Calculated properties

We ran PET-MAD-S 1.6 (machine-learned potential) on NaK3TiS4 (space group P-43m) (remark: without LO-TO splitting) and found that its top optical phonon is 365 cm-1.

When YFeSi (space group P4/nmm) is calculated with PBEsol, the volume is 17.1 Å³/atom.

When RbCdClBr2 (space group P21/m) ((001) biaxial strain, ε = -0.75%) is calculated with r2SCAN (remark: without LO-TO splitting), the top optical phonon is 254 cm-1.

We ran HISS on Ta2NbSi (space group Ama2) and found that its density of states within about 0.2 eV of the Fermi level is 0.820 states/eV per atom.